{"compound": "a-InGaZnO₄ obtained at a quenching rate of 3 K ps⁻¹", "system": "Zn atom (neighbours O at 1.94, 2.04 and 2.06 Å; nearest metal Ga at 2.88 Å; 1.97 Å from the defect) at an O vacancy (charge +1; the missing O was bonded to 1 In, 1 Ga and 2 Zn; nearest metals Ga at 1.9 Å, Zn at 2.0 Å, Zn at 2.3 Å, In at 2.5 Å and Zn at 3.0 Å)", "method": "LAK on r2SCAN geometries", "remark": "a learned potential made the glass; this form is never the stable one in HSE06", "s-channel spin population in the atom's projector augmented-wave sphere [electrons]": 0.030, "p-electron spin moment of the atom within its PAW sphere [electrons]": 0.033, "d-orbital spin population in the atom's PAW sphere [electrons]": 0.009}
{"compound": "gallium zinc oxide (amorphous, 1 Ga per 1 Zn)", "system": "O atom (neighbours Ga at 1.90 Å (which has 4 O), Ga at 1.91 Å (3 O), Zn at 2.05 Å (4 O), Zn at 2.30 Å (5 O); 2.41 Å from the defect) at an O vacancy (charge +1; the missing O was bonded to 2 Ga and 1 Zn; nearest metals Ga at 1.6 Å, Ga at 1.8 Å, Zn at 2.5 Å, Ga at 3.0 Å and Zn at 3.3 Å)", "method": "HSE06 on r2SCAN geometries", "remark": "a learned potential made the glass; this form is never the stable one in HSE06", "s-channel spin population in the atom's projector augmented-wave sphere [electrons]": 0.009, "p-electron spin moment of the atom within its PAW sphere [electrons]": 0.047}
{"compound": "amorphous Ga₂O₃", "system": "Ga atom (neighbours O at 1.90, 1.92, 1.93, 2.00, 2.00 and 2.21 Å; nearest metal Ga at 2.87 Å; 4.72 Å from the defect) at an O vacancy (charge +1; the missing O was bonded to 3 Ga; nearest metals Ga at 1.8 Å, Ga at 1.9 Å, Ga at 2.2 Å, Ga at 3.4 Å and Ga at 3.5 Å)", "method": "LAK on r2SCAN geometries", "remark": "a learned potential made the glass; this form is never the stable one in HSE06", "s-channel spin population in the atom's projector augmented-wave sphere [electrons]": 0.002, "p-electron spin moment of the atom within its PAW sphere [electrons]": 0.002, "d-orbital spin population in the atom's PAW sphere [electrons]": 0.001}
{"compound": "gallium zinc oxide (amorphous, 1 Ga per 2 Zn)", "system": "O atom (neighbours Ga at 1.85 Å (which has 4 O), Zn at 1.98 Å (4 O), Zn at 2.05 Å (3 O), Zn at 2.13 Å (3 O); 3.21 Å from the defect) at an O vacancy (charge +1; the missing O was bonded to 1 Ga and 3 Zn; nearest metals Zn at 2.0 Å, Zn at 2.1 Å, Zn at 2.3 Å, Zn at 3.0 Å and Ga at 3.0 Å)", "method": "DFT (r2SCAN)", "remark": "a learned potential made the glass; this form is never the stable one in HSE06", "s-channel spin population in the atom's projector augmented-wave sphere [electrons]": 0.005, "p-electron spin moment of the atom within its PAW sphere [electrons]": 0.059}